Computed values

formula	symmetry	system	functional	remark	result
Cs2NiO2	I4/mmm	-1.6% biaxial strain in the (001) plane	SevenNet-l3i5+D3(BJ) (machine-learned potential)	-	strain-induced change in total energy 1.768 meV/atom; half-trace of the in-plane stress tensor (compression negative) -0.681 GPa
orthorhombic tridymite (SiO2)	C2221	+1% biaxial strain in the (001) plane	DFT (PBE)	-	strain-induced change in total energy 0.454 meV/atom; half-trace of the in-plane stress tensor (compression negative) 0.637 GPa
wurtzite LiF	-	+2% biaxial strain in the (0001) plane, other dimensions held	WC	-	strain-induced change in total energy 2.860 meV/atom; half-trace of the in-plane stress tensor (compression negative) 2.301 GPa
tetragonal SnSi2	I4/mmm	-2.25% biaxial strain in the (110) plane	DFT (PBEsol)	doubtful	strain-induced change in total energy 10.78 meV/atom
orthorhombic MnNiF4	Cmmm	+2.25% biaxial strain in the (100) plane	MACE-MPA-0 (machine-learned potential)	-	strain-induced change in total energy 9.696 meV/atom; half-trace of the in-plane stress tensor (compression negative) 5.193 GPa
monoclinic NiAl7	C2/m	-2.25% biaxial strain in the (001) plane	DFT (r2SCAN)	-	strain-induced change in total energy 10.24 meV/atom; half-trace of the in-plane stress tensor (compression negative) -5.162 GPa
Fe2CoNi	P4/mmm	-0.5% biaxial strain in the (001) plane	MACE-MPA-0 (machine-learned potential)	-	strain-induced change in total energy 0.233 meV/atom; half-trace of the in-plane stress tensor (compression negative) -0.617 GPa
trigonal InGaP2	P3m1	+1.6% biaxial strain in the (0001) plane, other dimensions held	GFN1-xTB (tight binding)	-	strain-induced change in total energy 6.024 meV/atom; half-trace of the in-plane stress tensor (compression negative) 2.429 GPa
wolframite-type ZnWO4	-	+4.5% shear strain between [100] and [010]	PET-MAD-S 1.6 (machine-learned potential)	-	strain-induced change in total energy 1.212 meV/atom; shear stress σ_s 0.927 GPa
AlN	Fm-3m	+2% uniaxial strain along [111]	DFT (PBEsol)	-	strain-induced change in total energy 6.414 meV/atom; uniaxial stress (tension positive) 12.99 GPa
hexagonal Laves phase ScFe2	-	-3% biaxial strain in the (10-10) plane	DFT (PBEsol)	doubtful	strain-induced change in total energy 21.27 meV/atom
ZnTe	F-43m	-3% biaxial strain in the (110) plane	DFT (PBE)	-	strain-induced change in total energy 15.21 meV/atom; half-trace of the in-plane stress tensor (compression negative) -2.725 GPa
tetragonal ZrTi3O8	P-4m2	-2.4% biaxial strain in the (110) plane	GFN1-xTB (tight binding)	-	strain-induced change in total energy 7.634 meV/atom; half-trace of the in-plane stress tensor (compression negative) -4.759 GPa
Cu2ZnSnS4	I-4	-3% uniaxial strain along [001]	PET-OMat-S (machine-learned potential)	-	strain-induced change in total energy 2.529 meV/atom; uniaxial stress (tension positive) -1.282 GPa
orthorhombic Fe3CoPdNi	Amm2	+1.5% uniaxial strain along [001], other dimensions held	EAM (force field)	-	strain-induced change in total energy 1.371 meV/atom; uniaxial stress (tension positive) 2.417 GPa
orthorhombic TaNb2CN2	Imm2	+3% biaxial strain in the (001) plane, other dimensions held	MACE-MPA-0 (machine-learned potential)	-	strain-induced change in total energy 39.55 meV/atom; half-trace of the in-plane stress tensor (compression negative) 17.49 GPa
Ti3VO8	Cm	-3% biaxial strain in the (001) plane	MACE-MPA-0+D3(BJ) (machine-learned potential)	-	strain-induced change in total energy 18.92 meV/atom; half-trace of the in-plane stress tensor (compression negative) -8.481 GPa
CsPbCl3	R3m	+0.5% biaxial strain in the (0001) plane	SevenNet-l3i5 (machine-learned potential)	-	strain-induced change in total energy 0.145 meV/atom; half-trace of the in-plane stress tensor (compression negative) 0.123 GPa
tetragonal Sr2TiRuO6	I4/m	+1.5% uniaxial strain along [001]	SevenNet-0 (machine-learned potential)	-	strain-induced change in total energy 1.479 meV/atom; uniaxial stress (tension positive) 2.535 GPa
rhombohedral Sc3GaN4	R-3m	-1.2% biaxial strain in the (0001) plane	DFT (PBE)	-	strain-induced change in total energy 4.742 meV/atom; half-trace of the in-plane stress tensor (compression negative) -5.914 GPa
HfO2	P42/nmc	-1.5% biaxial strain in the (110) plane	PET-OMat-S (machine-learned potential)	-	strain-induced change in total energy 6.303 meV/atom; half-trace of the in-plane stress tensor (compression negative) -6.276 GPa
hexagonal Ta2NbN3	P-6	-1% biaxial strain in the (10-10) plane	PET-MAD-S 1.6 (machine-learned potential)	-	strain-induced change in total energy 4.396 meV/atom; half-trace of the in-plane stress tensor (compression negative) -5.899 GPa
trigonal CuGaS2	P3m1	+2% biaxial strain in the (10-10) plane	PET-OMAD-S (machine-learned potential)	-	strain-induced change in total energy 5.616 meV/atom; half-trace of the in-plane stress tensor (compression negative) 2.407 GPa
ZrMoCN	P3m1	+2.25% shear strain between [11-20] and [1-100]	SevenNet-l3i5 (machine-learned potential)	-	strain-induced change in total energy 1.589 meV/atom; shear stress σ_s 1.907 GPa